First-principles data

We ran r2SCAN on r2SCAN+rVV10 geometries on a surface Ru atom (bonded to 9 Ru, and to N of the adsorbate; level with the adsorbate-free surface's top heavy atom; one of 2 alike) beside the adsorbed product of the step NMe2* → MeN=CH2* + H* (earlier: NMe2 is adsorbed alone) on adsorbate-free Ru (0001) facet (adsorbate coverage of 0.99 per nm²) (remark: the product may have lower forms) and found that its Bader charge of Ru (ground state) is 0.15 e and its Bader charge of Ru (with the core hole, counting its charge) is -0.15 e.